Compound & Space group & Case & Method & Result \\
\hline
Ta$_{2}$Te$_{9}$ & P$\bar{1}$, triclinic & - & phonons at Γ and the response to a field (r2SCAN+rVV10) & DC dielectric constant specified in the AMSET settings 18.3; effective polar optical phonon energy 9 meV \\
In$_{3}$Te$_{2}$Se$_{2}$ & C2/m, monoclinic & - & Meep, on r2SCAN+rVV10 & dense-line contrast of the mask 93.8 %; best focus (BF) difference between two pitches on the photomask 10.9 nm \\
Sc$_{2}$Nb$_{3}$Si$_{3}$ & Amm2, orthorhombic & - & DFT (r2SCAN) & G-modulus 92 GPa; Young's modulus 229 GPa \\
NbMoS$_{4}$ & P$\bar{6}$m2, hexagonal & - & DFT (r2SCAN) & ΔR between polarizations at 633 nm 11 points \\
CdI2-type ZrTe$_{2}$ & - & - & Meep, on r2SCAN+D4 & wire-grid PER at 248 nm 30.0 dB; wire-grid transmittance T at λ = 248 nm 45 % \\
stannite Cu2ZnSiTe4 & I-42m & gap: HSE06 & Meep, on r2SCAN+rVV10 with the gap of HSE06 & best focus (BF) difference between two pitches on the photomask 6.1 nm; dense-line contrast of the mask 95.6 % \\
cryolite-type Na$_{3}$InF$_{6}$ & - & - & DFT (r2SCAN) & enthalpy of formation -2.95 eV/atom \\
AuInSe$_{2}$ & I$\bar{4}$2m, tetragonal & - & r2SCAN+rVV10 & enthalpy of formation -0.43 eV/atom \\
Ta$_{4}$SiB & P4/mcc, tetragonal & (001)-oriented surface & DFT (r2SCAN) & work function 4.79 eV \\
BaMn2Si2O7 & C2/c & - & r2SCAN+U & net magnetic moment μ 0.00 μB/atom \\
InAsS$_{3}$ & Cmc2$_{1}$, orthorhombic & - & HSE06+D3 & enthalpy of formation -0.41 eV/atom \\
BaY2NiO5 & Immm & - & DFT (r2SCAN) & enthalpy of formation -3.06 eV/atom \\
Nb$_{5}$Si$_{3}$ & I4/mcm, tetragonal & (211)-oriented surface & DFT (r2SCAN) & work function 4.25 eV \\
Hf$_{4}$AlP & I422, tetragonal & (111)-oriented surface & DFT (r2SCAN) & work function 3.91 eV \\
Tb$_{3}$Mn$_{2}$Co$_{7}$ & R$\bar{3}$m, rhombohedral & - & Meep, on r2SCAN & wire-grid PER at 365 nm 28.5 dB; wire-grid transmittance T at λ = 365 nm 66 % \\
Cu$_{13}$Al$_{3}$ & Amm2, orthorhombic & - & DFT (r2SCAN) & enthalpy of formation -0.12 eV/atom \\